Simulation summary

r2SCAN+rVV10 predicts that a substrate-free HfO₂ film with a thickness of 6 cation layers, cut parallel to the (001) plane of the polar Pca21 crystal (polar axis c, 1×2 cell, with 2 × (OH⁻ added on the positive face and H⁺ added on the negative face), doped with 2 N for O and 1 O vacancy per 52 Å² cell, dopants in the outermost cation layer at the polarization's positive face) (remark: not checked against measurements; includes a lasting rearrangement of the host; sensitive to the arrangement of H; the k-mesh can miss a band edge) has an ionization energy at the positive polar face of 6.82 eV, a VBM depth below the vacuum level of the negative polar face of 5.58 eV, an electron affinity χ of the positively poled surface of 2.89 eV, an electron affinity χ of the negatively poled surface of 1.65 eV and a calculated electronic band gap (counting any surface states) of 3.93 eV.

DD-PBE0 on HSE06 geometries gives Sn replacing P in zinc-blende GaP in F-43m, No. 216 (charge +1, spin 1, about C3v symmetry, nucleus: P with 4 Ga at 2.32 to 2.37 Å, 3.99 Å from the atom with the most spin, mean of 3 alike) (remark: the ground state is unsure; the isotropic part lacks core polarization) an isotropic ³¹P hyperfine coupling constant of 2.82 MHz and an anisotropic part of the ³¹P hyperfine tensor, (A∥ − a_iso)/2 of 5.26 MHz.

HISS gives a Zr–vacancy defect pair (Zr_Ga–Vac_O) in beta-Ga₂O₃ (on a 6-coordinated Ga (⟨Ga–O⟩ = 2.00 Å) and a 4-coordinated O (⟨O–Ga⟩ = 2.01 Å), M = 1 μB (q = +2) and 0 μB (q = +1), metastable structure at q = +2, +1) (remark: one charge is never the lowest (negative U); the pair isn't bound at some charges; this method missed its lab check) a (+1/+2) defect level above the top of the valence band of 3.02 eV and a (+1/+2) defect level below the bottom of the conduction band of 2.37 eV.

DD-PBE0 on HSE06 geometries predicts that Rh on Zr's site in monoclinic ZrO2 in P21/c (charge +1, spin 1, about C1 symmetry, nucleus: Zr with 7 O at 2.03 to 2.32 Å, 3.45 Å from the atom with the most spin) (remark: hardly checked against measurements for such a metal; the isotropic part lacks core polarization) has an axial hyperfine parameter b of ⁹¹Zr (defined by A∥ = a + 2b) of -0.75 MHz.

G0W0@ωB97X-D3(BJ)//ωB97X-D3(BJ) gives gaseous IrCp(CO)(NCMe) (name: (acetonitrile)(carbonyl)(cyclopentadienyl)iridium) (remark: not checked against measurements) a vertical ionization energy from occupied level 1 (counted from the HOMO, degenerate levels as one) of 7.4 eV, a vertical ionization energy from occupied level 2 (counted from the HOMO, degenerate levels as one) of 8.3 eV, a vertical ionization energy from occupied level 3 (counted from the HOMO, degenerate levels as one) of 8.6 eV, a vertical ionization energy from occupied level 4 (counted from the HOMO, degenerate levels as one) of 9.1 eV, a vertical ionization energy from occupied level 5 (counted from the HOMO, degenerate levels as one) of 10.1 eV and a vertical ionization energy from occupied level 6 (counted from the HOMO, degenerate levels as one) of 10.7 eV.

rev-vdW-DF2 with spin-orbit coupling predicts that a bilayer of WSiGeN4 (N-Si-N-W-N-Ge-N from the bottom) in AbBcBbA CaAbAaC stacking (stacking notation starts at the bottom, capitals mark anions) (remark: not checked against measurements) has a calculated electronic band gap of 0.99 eV.

LAK on r2SCAN geometries predicts that a Zn atom (bonded to 3 O; 2.99 Å from the defect) at an O vacancy with one H 2.8 Å away (charge -1; as H on metal; the missing O was bonded to 1 Ga and 2 Zn; the metals nearest to the vacant site are Zn at 1.5 Å, Ga at 1.6 Å, Zn at 1.9 Å, Zn at 3.2 Å and Zn at 3.5 Å) in amorphous Ga-Zn mixed oxide with a molar Ga-to-Zn ratio of 1:5 (remark: such values missed their lab check; a learned potential made the glass; metals trap two of the electrons, and in HSE06 such forms are almost never as stable as charge +1) has a ⁶⁷Zn C_Q of 57.9 MHz.

HSE06 on r2SCAN geometries gives an In atom (neighbours O at 2.02, 2.11, 2.11 and 2.19 Å; nearest metal Ga at 3.12 Å; 1.82 Å from the defect) at an O vacancy with one H 4.1 Å away (charge 0; as H on metal; the missing O was bonded to 2 In and 1 Zn; the metals nearest to the vacant site are In at 1.8 Å, In at 1.9 Å, Zn at 2.2 Å, Zn at 2.5 Å and In at 3.5 Å) in amorphous InGaZnO4 of low density (5.24 g/cm³) (remark: a learned potential made the glass; this form is never the stable one in HSE06) an atomic s spin population ρs in the PAW sphere of 0.023 electrons, a np↑ − np↓ within the atomic PAW sphere of 0.035 electrons and an on-site d spin population (PAW sphere) of 0.011 electrons.